First-principles data

- S₂W, primary knock-on tungsten atom, 2H polytype, bonded to 6 S, 150-atom cell at 0 K, at r2SCAN+rVV10's lattice, kicked about 3° off [10-10], 65° from pointing at a bonded neighbour, on a line that passes 1.4 Å from the W atom 2.8 Å ahead: r²SCAN molecular dynamics (remark: not checked against measurements; the damage lies in a narrow window, as a stronger kick left none) displacement threshold energy Ed for creating a stable defect of any kind 34.2 eV
- As₂GaIn, primary knock-on gallium atom, CuAu-ordered zinc blende structure, bonded to 4 As, 144-atom cell at 0 K, kicked about 3° off [111], 5° from pointing at a bonded neighbour, on a line that passes 0.2 Å from the As atom 2.5 Å ahead: r²SCAN molecular dynamics (remark: not checked against measurements) displacement threshold energy Ed for creating a stable defect of any kind 12.5 eV, TDE for Frenkel pair production (PKA or any other atom) 15.0 eV